* zincite (zinc monoxide), fluorine at an interstitial site, in the q = -1 charge state: DFT-HSE06 F–Zn interatomic distance (3 closest Zn neighbours) 2.03 angstrom, spring constant along the F–Zn axis for each of the 3 nearest Zn atoms 4.8 eV/Å², F–O interatomic distance (3 closest O neighbours) 2.38 angstrom, spring constant along the F–O axis for each of the 3 nearest O atoms 5.3 eV/Å², distance from F to each of its 4th through 6th closest O neighbors 2.51 angstrom, F–O stretching force constant for the 4th to 6th nearest O atoms 3.9 eV/Å²